DFT results

Compound & Symmetry & Case & Theory & Lowest q = 0 optical phonon frequency ν$_{opt}$ (minus sign if imaginary) [cm-1] \\
\hline
InS & - & nanosheet, same cell size and shape as InSe & GGA-PBE & 37.81 \\
TaGa3 & I4/mmm & - & PET-OMAD-S (machine-learned potential) & 95.46 \\